## wurtzite BeO, Li–vacancy defect pair (Li_Be–Vac_Be), ground-state configuration in each charge state
HSE06 hybrid DFT results
remark: the pair may not be bound; not checked against measurements
relaxation volume (charge -2, Fermi level at the valence band top): 9.3 Å³
relaxation volume (charge -2, Fermi level at the conduction band bottom): -6.7 Å³
slope of the formation energy with tensile biaxial strain in the (001) plane (charge -2, Fermi level at the valence band top): -412 meV/%
slope of the formation energy with tensile strain under uniaxial stress along [100] (charge -2, Fermi level at the valence band top): -155 meV/%

## wurtzite GaN (space group P6_3mc, no. 186), As–Cd defect pair (As_N–Cd_Ga), ground-state configuration in each charge state
HSE06 hybrid DFT results
remark: the pair may not be bound; not checked against measurements
relaxation volume (charge -1, Fermi level at the valence band top): 25.1 Å³
relaxation volume (charge -1, Fermi level at the conduction band bottom): 19.0 Å³
slope of the formation energy with tensile biaxial strain in the (001) plane (charge -1, Fermi level at the valence band top): -496 meV/%
slope of the formation energy with tensile strain under uniaxial stress along [100] (charge -1, Fermi level at the valence band top): -168 meV/%

## Ni2Al3 (space group P-3m1, no. 164), P interstitial defect, energetically most favorable site, P dislodges Al and takes its place, 6 Ni and 4 Al around P, host Al moved off regular sites
r2SCAN meta-GGA results
remark: rough, from a coarse k-mesh
relaxation volume: 4.2 Å³

## ordered Hf0.5Zr0.5O2 (space group Pc, no. 7), Sc–W defect pair (Sc_Hf–W_Hf), chemically ordered alloy, most stable configuration at every charge state
HSE06 hybrid DFT results
remark: not checked against measurements
relaxation volume (charge +1, Fermi level at the valence band top): -3.8 Å³
relaxation volume (charge +1, Fermi level at the conduction band bottom): -2.0 Å³
slope of the formation energy with tensile biaxial strain in the (001) plane (charge +1, Fermi level at the valence band top): 59 meV/%
slope of the formation energy with tensile strain under uniaxial stress along [100] (charge +1, Fermi level at the valence band top): -19 meV/%

## Ni2Si (space group Pnma, no. 62), P on Si's site near Si on Ni's site, replacing one 4c Ni atom whose nearest neighbor is Si at 2.29 Å
r2SCAN meta-GGA results
remark: another form has nearly the same energy
relaxation volume (192-site supercell): 4.3 Å³
distance from the defect atom to the nearest Ni atom: 2.20 Å
Bader charge of the P defect atom: -0.42 e

## wurtzite ZnO, N–Li defect pair (N_O–Li_i), ground-state configuration in each charge state
HSE06 hybrid DFT results
remark: not checked against measurements
relaxation volume (charge +1, Fermi level at the valence band top): 7.6 Å³
relaxation volume (charge +1, Fermi level at the conduction band bottom): 10.1 Å³
slope of the formation energy with tensile biaxial strain in the (001) plane (charge +1, Fermi level at the valence band top): -120 meV/%
slope of the formation energy with tensile strain under uniaxial stress along [100] (charge +1, Fermi level at the valence band top, minimum over orientations): -35 meV/%
slope of the formation energy with tensile strain under uniaxial stress along [100] (charge +1, Fermi level at the valence band top, maximum over orientations): -33 meV/%

## zinc-blende SiC, As–vacancy defect pair (As_Si–Vac_Si), in the lowest-lying minimum on its diffusion path
DFT (PBEsol) results
remark: a rival form or path lies close; not checked against measurements
relaxation volume (charge 0): -6.5 Å³

## diamond-cubic Ge, Al–N defect pair (Al_Ge–N_Ge), ground-state configuration in each charge state
r2SCAN meta-GGA results
relaxation volume (charge 0): -25.7 Å³
slope of the formation energy with tensile biaxial strain in the (001) plane (charge 0): 150 meV/%
slope of the formation energy with tensile strain under uniaxial stress along [110] (charge 0, minimum over orientations): 69 meV/%
slope of the formation energy with tensile strain under uniaxial stress along [110] (charge 0, maximum over orientations): 78 meV/%

## ZnTe (space group F-43m), vacancy of Te next to a vacancy of Zn, in its lowest form at each charge
DD-r2SCAN results
remark: not checked against measurements
relaxation volume (charge 0): 3.4 Å³
slope of the formation energy with tensile biaxial strain in the (001) plane (charge 0): -10 meV/%
slope of the formation energy with tensile strain under uniaxial stress along [110] (charge 0, minimum over orientations): -13 meV/%
slope of the formation energy with tensile strain under uniaxial stress along [110] (charge 0, maximum over orientations): 3 meV/%

## beta-Ga2O3, Hf–Mg defect pair (Hf_Ga–Mg_Ga), ground-state configuration in each charge state
HSEsol results
remark: not checked against measurements
relaxation volume (charge 0): 10.4 Å³
slope of the formation energy with tensile biaxial strain in the (001) plane (charge 0): -168 meV/%
slope of the formation energy with tensile strain under uniaxial stress along [100] (charge 0): -41 meV/%

## TiAl (space group P4/mmm, no. 123), Ar hopping between interstitial positions, highest TS for 3D diffusion, Ar coordination: 3 Ti + 3 Al, off-lattice host Al
r2SCAN meta-GGA results
remark: run without spin, though r2SCAN would give the crystal moments; rough, from a coarse k-mesh
relaxation volume: 28.0 Å³

## diamond cubic Si, In–S defect pair (In_Si–S_Si), ground-state configuration in each charge state
r2SCAN meta-GGA results
relaxation volume (charge 0): 10.0 Å³
slope of the formation energy with tensile biaxial strain in the (001) plane (charge 0): -76 meV/%
slope of the formation energy with tensile strain under uniaxial stress along [110] (charge 0, minimum over orientations): -54 meV/%
slope of the formation energy with tensile strain under uniaxial stress along [110] (charge 0, maximum over orientations): -18 meV/%

## zinc-blende AlAs (space group F-43m), Zn on Al's site next to a vacancy of Al, in the lowest form on its migration path
r2SCAN meta-GGA results
remark: the pair may not be bound; a rival form or path lies close; an unsure charge correction; not checked against measurements
relaxation volume (charge -4, Fermi level at the valence band top): -5.8 Å³
relaxation volume (charge -4, Fermi level at the conduction band bottom): 6.8 Å³

## PdSi (space group Pnma, no. 62), Cl at a vacancy of Si near Si on Pd's site
r2SCAN meta-GGA results
relaxation volume (192-site supercell): 15.0 Å³
distance from the defect atom to the nearest Si atom: 2.23 Å
Bader charge of the Cl defect atom: -0.67 e

## zinc-blende InP (space group F-43m, no. 216), Sn–vacancy defect pair (Sn_In–Vac_In), ground-state configuration in each charge state
DD-r2SCAN results
relaxation volume (charge -1, Fermi level at the valence band top): -16.1 Å³
relaxation volume (charge -1, Fermi level at the conduction band bottom): -30.2 Å³
slope of the formation energy with tensile biaxial strain in the (001) plane (charge -1, Fermi level at the valence band top, minimum over orientations): 47 meV/%
slope of the formation energy with tensile biaxial strain in the (001) plane (charge -1, Fermi level at the valence band top, maximum over orientations): 74 meV/%
slope of the formation energy with tensile strain under uniaxial stress along [110] (charge -1, Fermi level at the valence band top, minimum over orientations): 18 meV/%
slope of the formation energy with tensile strain under uniaxial stress along [110] (charge -1, Fermi level at the valence band top, maximum over orientations): 51 meV/%

## zircon-type ZrSiO4, Al–N defect pair (Al_Si–N_O), ground-state configuration in each charge state
HSE06 hybrid DFT results
remark: not checked against measurements
relaxation volume (charge +3, Fermi level at the valence band top): 8.3 Å³
relaxation volume (charge +3, Fermi level at the conduction band bottom): 21.6 Å³

## rhombohedral LaAlO3 (space group R-3c, no. 167), Ca–Ca defect pair (Ca_La–Ca_La), ground-state configuration in each charge state
HSE06 hybrid DFT results
remark: rough, as the host's stress is far from linear; not checked against measurements
relaxation volume (charge +1, Fermi level at the valence band top): -3.0 Å³
relaxation volume (charge +1, Fermi level at the conduction band bottom): -4.4 Å³

## VN (space group P-6m2, no. 187), one Cl atom captured by the V monovacancy, chlorine with 6 N and 3 V in its coordination shell
r2SCAN meta-GGA results
remark: rough, from a coarse k-mesh
relaxation volume: 7.2 Å³

## corundum (Al2O3), Mg–Mg defect pair (Mg_Al–Mg_Al), ground-state configuration in each charge state
HSEsol results
remark: not checked against measurements
relaxation volume (charge -1, Fermi level at the valence band top): 9.5 Å³
relaxation volume (charge -1, Fermi level at the conduction band bottom): 1.5 Å³

## zinc-blende GaP, Si–Si defect pair (Si_Ga–Si_Ga), ground-state configuration in each charge state
r2SCAN meta-GGA results
remark: not checked against measurements
relaxation volume (charge 0): -5.1 Å³
slope of the formation energy with tensile biaxial strain in the (001) plane (charge 0, minimum over orientations): 11 meV/%
slope of the formation energy with tensile biaxial strain in the (001) plane (charge 0, maximum over orientations): 73 meV/%
slope of the formation energy with tensile strain under uniaxial stress along [110] (charge 0, minimum over orientations): -19 meV/%
slope of the formation energy with tensile strain under uniaxial stress along [110] (charge 0, maximum over orientations): 39 meV/%

## bixbyite In2O3, Hf–O defect pair (Hf_In–O_i), ground-state configuration in each charge state
DD-r2SCAN results
remark: not checked against measurements
relaxation volume (charge -1, Fermi level at the valence band top): 6.4 Å³
relaxation volume (charge -1, Fermi level at the conduction band bottom): 0.7 Å³
slope of the formation energy with tensile biaxial strain in the (001) plane (charge -1, Fermi level at the valence band top, minimum over orientations): -80 meV/%
slope of the formation energy with tensile biaxial strain in the (001) plane (charge -1, Fermi level at the valence band top, maximum over orientations): -69 meV/%
slope of the formation energy with tensile strain under uniaxial stress along [110] (charge -1, Fermi level at the valence band top, minimum over orientations): -54 meV/%
slope of the formation energy with tensile strain under uniaxial stress along [110] (charge -1, Fermi level at the valence band top, maximum over orientations): 4 meV/%

## zinc-blende Si0.5Ge0.5, Ni on the Si site, chemically ordered alloy, most stable configuration at every charge state
HSE06 hybrid DFT results
remark: not checked against measurements
relaxation volume (charge +1, Fermi level at the valence band top): -4.2 Å³
relaxation volume (charge +1, Fermi level at the conduction band bottom): -7.0 Å³
slope of the formation energy with tensile biaxial strain in the (001) plane (charge +1, Fermi level at the valence band top, minimum over orientations): -11 meV/%
slope of the formation energy with tensile biaxial strain in the (001) plane (charge +1, Fermi level at the valence band top, maximum over orientations): 108 meV/%
slope of the formation energy with tensile strain under uniaxial stress along [110] (charge +1, Fermi level at the valence band top, minimum over orientations): -5 meV/%
slope of the formation energy with tensile strain under uniaxial stress along [110] (charge +1, Fermi level at the valence band top, maximum over orientations): 52 meV/%

## RhSi (space group Pnma, no. 62), He hopping between interstitial positions, kick-out path (He onto the Si site, Si ejected), highest saddle in the [010] direction, He bonded to 4 Si and 5 Rh, with off-lattice host Si
r2SCAN meta-GGA results
remark: rough, from a coarse k-mesh
relaxation volume: 9.9 Å³

## Mo5Si3 (space group I4/mcm, no. 140), N–vacancy defect pair (N_i–Vac_Mo), vacancy on the 16k Mo site, in a hole beside the vacant site
r2SCAN meta-GGA results
relaxation volume (192-site supercell): 1.5 Å³
distance from the defect atom to the nearest Si atom: 1.77 Å
distance from the N defect atom to the center of the vacant site: 2.04 Å
Bader charge of the N defect atom: -2.12 e